DFT results

BaZnPb [P63/mmc] was studied in r2SCAN, where its ⟨q_Bader⟩(Ba) equals 1.29 e, its ⟨q_Bader⟩(Zn) equals -0.17 e and its ⟨q_Bader⟩(Pb) equals -1.11 e.
Within r2SCAN+rVV10, molybdenum ditelluride [P6_3mc] is found to have an n-type DOS effective mass of 2.5 m_0, a N_c at room temperature of 9.7e+19 cm⁻³, an energy offset of the second conduction band from the first of 0.00 eV, a hole mass of 1.5 m_0, a hole DOS effective mass of 1.5 m_0 and a N_v at room temperature of 4.8e+19 cm⁻³.